OH-terminated α-cristobalite SiO2(101) with 4.9 single Si-OH groups per nm², band of the symmetric Ga-C stretch of CH3 bonded to Ga (mixed with the Ga-O stretch of O bonded to Ga and Si; motion of the slab's own bonds; 2 modes per cell) at the reacting site after the step O-H* + GaMe3 → O-GaMe2* + CH4, computational cell 1.6 nm² in area; rev-vdW-DF2 (remark: such values missed their lab check in r2SCAN+rVV10; the product may have lower forms; less sure, as it couples to atoms that were held); harmonic freq. (intensity-weighted avg.): 545 cm-1